Crystal & Symmetry & System & Theory & r²SCAN+U emission energy E$_{em}$ of Mn²⁺ [eV] \\
\hline
Cd4B6O13 & I-43m & - & r2SCAN+U, scaled to measurement & 2.25 \\
Ca$_{3}$Mg$_{3}$Te$_{2}$O$_{12}$ & P1, #1 & - & r2SCAN+U, scaled to measurement & 2.03 \\
Mg$_{3}$ZnN$_{2}$F$_{2}$ & Imm2, #44 & - & r2SCAN+U, scaled to measurement & 1.70 \\
RbMgBO$_{3}$ & P2$_{1}$3, #198 & - & r2SCAN+U, scaled to measurement & 1.98 \\
spinel Lu$_{2}$MgS$_{4}$ & - & - & r2SCAN+U, scaled to measurement & 2.48 \\
SrCaSiB2O7 & Cmm2 & ion: Mn2+ & r2SCAN+U, scaled to measurement & 2.03 \\
YMg$_{3}$(AsO$_{4}$)(SO$_{4}$)$_{3}$ & P$\bar{4}$m2, #115 & - & r2SCAN+U, scaled to measurement & 2.60 \\
Ca$_{4}$Be$_{3}$(SeO$_{4}$)F$_{12}$ & P1, #1 & - & r2SCAN+U, scaled to measurement & 2.31 \\